DFT results

Experimentally, Al2O3 (α, R-3c) has a band gap of 8.8 eV (300 K). Calculations on Al2O3 in R-3, #148 with PBE yield a calculated min. direct gap of 5.961 eV.